Within PET-OMat-S (machine-learned potential), Fe3GaGe2 (P6/mmm, No. 191) (remark: without LO-TO splitting) is found to have a highest zone-center phonon of 305 cm-1.
Mg4Ag3Ge (R-3m, No. 166) was studied in PET-MAD-S 1.6 (machine-learned potential) (remark: without LO-TO splitting), where its highest zone-center phonon equals 235 cm-1.
MnFe2Pt2Co (P4/mmm, No. 123) was studied in PET-OMat-S (machine-learned potential) (remark: without LO-TO splitting), where its highest zone-center phonon equals 245 cm-1.
SrZnTi2N4 (P4mm) was studied in PBEsol (remark: without LO-TO splitting), where its highest zone-center phonon equals 843 cm-1.
Au2CdSiSe4 (I-42m, No. 121) was studied in r2SCAN (remark: without LO-TO splitting), where its highest zone-center phonon equals 385 cm-1.
Cs3LuF6 (Fm-3m) was studied in PBEsol (remark: without LO-TO splitting), where its highest zone-center phonon equals 500 cm-1.
Within PET-OMat-S (machine-learned potential), CaTaNbCo3 (I4/mmm, No. 139) (remark: without LO-TO splitting) is found to have a highest zone-center phonon of 240 cm-1.
Ag2Sn3Pb (Pn-3m, No. 224) was studied in PBEsol (remark: without LO-TO splitting), where its highest zone-center phonon equals 137 cm-1.